{"formula": "Mn2RhCu", "sg": "Pmm2, No. 25", "xc": "r2SCAN", "remark": "metallic, and in good metals electrons carry most of the heat", "Pugh's ductility index (B/G)": 2.29, "longitudinal elastic wave velocity (vl) [km s⁻¹]": 5.03, "transverse sound velocity [km s⁻¹]": 2.64, "average sound velocity [km s⁻¹]": 2.95, "Debye temperature [K]": 370, "minimal lattice thermal conductivity (k_min) [W/(m K)]": 1.0}
{"formula": "TiNi2Ir", "sg": "P4/mmm, No. 123", "xc": "r2SCAN", "magnetization M [μB per atom]": 0.2}
{"formula": "Mn2FeAlO6", "sg": "P1", "xc": "r2SCAN+U", "shortest Al–O distance [Å]": 1.86, "shortest Mn–O distance [Å]": 1.89, "shortest Fe–O distance [Å]": 1.94}
{"formula": "Co2Zn2B", "sg": "P4/mbm", "xc": "r2SCAN", "number of electrons in occupied 3d states per Co atom": 8.0, "centroid of the occupied Co 3d PDOS (EF = 0) [eV]": -2.17, "number of electrons in occupied 3d states per Zn atom": 10, "centroid of the occupied Zn 3d PDOS (EF = 0) [eV]": -7.46, "number of electrons in occupied 2p states per B atom": 2.9, "centroid of the occupied B 2p PDOS (EF = 0) [eV]": -3.96}
{"formula": "Cs2AcF6", "sg": "P-62m, No. 189", "xc": "r2SCAN", "net magnetization [T]": 0.062, "spin polarization at EF [%]": -100}
{"formula": "CsSn5Cl11", "sg": "C2/m, No. 12", "xc": "r2SCAN+rVV10", "Bader partial charge averaged over Cs sites [e]": 0.88, "Bader partial charge averaged over Sn sites [e]": 1.33, "Bader partial charge averaged over Cl sites [e]": -0.69}
{"formula": "Mg2TaIr3", "sg": "Cmmm, No. 65", "xc": "r2SCAN", "Drude plasma energy ħΩ_p [eV]": 2.86, "rms electron group velocity at EF [×10⁵ m/s]": 5.31, "product of electrical resistivity ρ and carrier mean free path λ [×10⁻¹⁶ Ω m²]": 36.1, "minimum plasma frequency [eV]": 1.89, "maximum Drude plasma frequency [eV]": 3.25, "resistivity–mean free path product along the best axis [×10⁻¹⁶ Ω m²]": 28.1}
{"formula": "LaNiSn", "sg": "P-62m, No. 189", "xc": "r2SCAN", "D(EF) [per eV per atom]": 0.24}